Simulation summary

BaSrCa2Sb2O (space group I4mm); DFT (PBEsol); softest optical mode frequency at q = 0 (negative if unstable) 64.17 cm-1
Zr3Fe2Cu (space group P4/mmm); EAM (force field); softest optical mode frequency at q = 0 (negative if unstable) 106.3 cm-1
YCo₂P₂ (space group P4/nmm, No. 129); DFT (PBEsol); softest optical mode frequency at q = 0 (negative if unstable) 131.5 cm-1
Y₃Si (space group Pnma, No. 62); SevenNet-l3i5 (machine-learned potential); softest optical mode frequency at q = 0 (negative if unstable) 52.57 cm-1
Ag₅Zn₂Ga₄ (space group C2/m, No. 12); SevenNet-l3i5 (machine-learned potential); softest optical mode frequency at q = 0 (negative if unstable) 20.70 cm-1
Sc₄HfN₅ (space group Immm, No. 71); PET-OMAD-S (machine-learned potential); softest optical mode frequency at q = 0 (negative if unstable) 136.7 cm-1
V₈Mo₃ (space group C2/m, No. 12); PET-MAD-S 1.6 (machine-learned potential); softest optical mode frequency at q = 0 (negative if unstable) 161.7 cm-1
BaPd₂Ag₄ (space group I4/mmm, No. 139); DFT (PBEsol); softest optical mode frequency at q = 0 (negative if unstable) 65.78 cm-1
Zn₅SSe₃Te (space group R3m, No. 160); DFT (PBEsol); softest optical mode frequency at q = 0 (negative if unstable) 33.44 cm-1
BaIrPtGa2 (space group P4/nmm); DFT (PBEsol); softest optical mode frequency at q = 0 (negative if unstable) 52.89 cm-1
Co2NiAg (space group I4/mmm); DFT (PBEsol); softest optical mode frequency at q = 0 (negative if unstable) 147.4 cm-1
Sc₃AsS₂ (space group P3̄m1, No. 164); PET-MAD-S 1.6 (machine-learned potential); softest optical mode frequency at q = 0 (negative if unstable) 124.5 cm-1
TaCuZn₂ (space group P4mm, No. 99); DFT (PBEsol); softest optical mode frequency at q = 0 (negative if unstable) 111.0 cm-1
Ag₂GeS₂Se (space group Cmc2₁, No. 36); PET-OMat-S (machine-learned potential); softest optical mode frequency at q = 0 (negative if unstable) 28.63 cm-1
Ca₃AgIn₂ (space group P4/mmm, No. 123); DFT (PBEsol); softest optical mode frequency at q = 0 (negative if unstable) 60.19 cm-1
Ag₄CuAl₃ (space group P2/m, No. 10); DFT (PBEsol); softest optical mode frequency at q = 0 (negative if unstable) 58.70 cm-1
Lu₂Si₂O₇ (space group P2₁/c, No. 14); SevenNet-l3i5 (machine-learned potential); softest optical mode frequency at q = 0 (negative if unstable) 56.43 cm-1
FeCo2Ni (space group P4mm); PET-OMat-S (machine-learned potential); softest optical mode frequency at q = 0 (negative if unstable) 134.7 cm-1
CaInN (space group P4/nmm); PET-OMat-S (machine-learned potential); softest optical mode frequency at q = 0 (negative if unstable) 104.4 cm-1
FePd₆Zn₅ (space group C2/m, No. 12); DFT (PBEsol); softest optical mode frequency at q = 0 (negative if unstable) 55.79 cm-1
PdAuAgCu (space group P4mm, No. 99); EAM (force field) (remark: doubtful: it relaxed to a cell whose proportions differ from the given one's by over 8%); softest optical mode frequency at q = 0 (negative if unstable) 74.12 cm-1
RhNbO₄ (space group P2/c, No. 13); MACE-MPA-0 (machine-learned potential); softest optical mode frequency at q = 0 (negative if unstable) 86.16 cm-1
Bi₂SO₆ (space group C2/c, No. 15); DFT (PBEsol); softest optical mode frequency at q = 0 (negative if unstable) 61.78 cm-1
MgHf₂C (space group R3̄m, No. 166); DFT (PBEsol); softest optical mode frequency at q = 0 (negative if unstable) 124.6 cm-1